Computed values

Within DFT-PBEsol, the tetragonal CuNaC2 (110) surface in No. 123 (13.1 Å thick film) is found to have a VBM depth below vacuum of 5.17 eV.

Within PET-OMat-S (machine-learned potential), Nb6Zn2Mg3In in I4mm is found to have a volume per atom of 18.2 Å^3/atom.

CaZrNb2O8 in I-4m2 was studied in DD-RSH-CAM, where its theoretical energy gap equals 6.00 eV.

Within HSE12s, a Sn-for-Ga substitution in orthorhombic Ga2InBa5 in No. 69 (1/8 substitution) is found to have a DOS within ~0.4 eV of EF of 0.944 states/eV per atom.

A neutral native S interstitial in trigonal Sn3TiS6Se2 in No. 164 (36-atom supercell, referenced to the pure elements) was studied in vdW-DF-C09 (remark: doubtful: it includes the strain energy of another functional's geometry), where its formation energy E_f equals 1.22 eV.

tetragonal ordered Cs0.5Rb0.5CdSb0.75As0.25 in No. 107 was studied in DFT-PBEsol, where its DOS within ~0.4 eV of EF equals 0.106 states/eV per atom, its arithmetic mean of the Voigt and Reuss shear moduli equals 11.39 GPa, its Hill-averaged Young's modulus equals 28.80 GPa, its highest phonon frequency at q = 0 for the cell used in the calculation equals 152.4 cm^-1, its enthalpy of mixing ΔH_mix from the P4mm end members CsRbCd2Sb2 and CsRbCd2As2 equals 7.909 meV/atom and its ν (Hill average) equals 0.264.

Within DFT-PBEsol, a neutral In vacancy (site 5 of 7) in orthorhombic In7N2PAs4 in No. 44 (28-atom supercell, referenced to the pure elements) is found to have a formation energy E_f of 3.22 eV.

Within DFT-PBEsol, a neutral Ca vacancy (16-fold site) in Ca3Ni6Cu2Al in C2/m (36-atom cell) is found to have a DOS within ~0.4 eV of EF of 0.697 states/eV per atom.